Simulation summary

Within r2SCAN, La3ThO5N (space group P21/m) is found to have a net moment of 0.00 μB per atom. Within r2SCAN, NdTaO4 (space group P2/c) is found to have a density of 8.13 g/cm³ and an energy above competing phases of -67 meV/atom. ordered AgGaSe₀.₅S₁.₅ (space group C2) was studied in r²SCAN+rVV10, where its density equals 5.01 g/cm³, its energy above competing phases equals 2 meV/atom and its cohesive energy equals 3.62 eV/atom. pseudowollastonite-type SrGeO3 (space group C2/c) was studied in r²SCAN+rVV10, averaged at 300 K, where its mean hole mass equals 4.26 mₑ.